DFT results

We ran DFT (PBEsol) on CdHgZr2S6 (space group R32) (+1.6% biaxial strain in the (0001) plane) and found that its lattice strain perpendicular to the (0001) planes is -2.130 %.
When Se (selenium) (space group #152) ((0001) biaxial strain, ε = -1%) is calculated with PBE+D3(BJ), the lattice strain perpendicular to the (0001) planes is 0.578 %.
When CdMgTe<sub>2</sub> (space group #160) ((0001) biaxial strain, ε = -2%) is calculated with DFT (PBEsol), the lattice strain perpendicular to the (0001) planes is 1.773 %.
When HfBa<sub>4</sub>O<sub>6</sub> (space group #167) ((0001) biaxial strain, ε = +1%) is calculated with DFT (PBE), the lattice strain perpendicular to the (0001) planes is -0.448 %.
When C14 Mn<sub>2</sub>Ti ((0001) biaxial strain, ε = -0.75%) is calculated with r2SCAN meta-GGA, the lattice strain perpendicular to the (0001) planes is 0.749 %.
We ran DFT (PBE) on Ga<sub>2</sub>InNi<sub>6</sub>Mn<sub>3</sub> (space group #164) ((0001) biaxial strain, ε = +2.4%) and found that its lattice strain perpendicular to the (0001) planes is -1.442 %.
When MnB<sub>2</sub> (manganese diboride) (space group #191) ((0001) biaxial strain, ε = +1.5%) is calculated with DFT (PBEsol), the lattice strain perpendicular to the (0001) planes is -1.067 %.
We ran PBE+D3(BJ) on SbVSe<sub>4</sub> (space group #194) ((0001) biaxial strain, ε = -1.2%) and found that its lattice strain perpendicular to the (0001) planes is 1.498 %.